Simulation summary

TiNiCo2 (space group P4/mmm, No. 123) (at p = 7.5 GPa) was studied in AM05, where its volume per atom equals 10.7 A^3/atom.